Task: estimate the PBE result for CoAu [R-3m] (on the lattice of AgAu).
Answer: net magnetic moment μ 0.95 μ_B/atom

Task: estimate the PBEsol result for Ba₂O₆PbTi [Pmm2].
Answer: CBM effective mass 0.30 m_e

Task: estimate the LDA result for GeO₇SiY₂ [Cm] (uniaxial [001] strain of +1.5%) (remark: doubtful).
Answer: hole effective mass (harmonic mean over directions) 3.015 m_e

Task: estimate the MACE-MPA-0 (machine-learned potential) result for HfMo₃N₄ [P2/m] (remark: without LO-TO splitting).
Answer: highest Γ-point phonon frequency 596 1/cm

Task: estimate the PBEsol result for CoCuNi₂ [R-3m].
Answer: net magnetic moment μ 0.68 μ_B/atom

Q: What does PBEsol give for TaNbC2 [P-3m1] (on the lattice of TaNbN2)?
A: The density of states within about 0.2 eV of the Fermi energy is 0.231 states/eV per atom.

Task: estimate the PBEsol result for Bi₂Ge₂Te₅ [Cm] (remark: doubtful: the gap is so narrow that the bands may be inverted).
Answer: hole effective mass (harmonic mean over directions) 0.137 m_e

Q: What does r2SCAN give for CuLiO₆Pt₂ [R32] (remark: doubtful: it includes the strain energy of another functional's geometry)?
A: The ΔE_f is -0.72 eV atom⁻¹.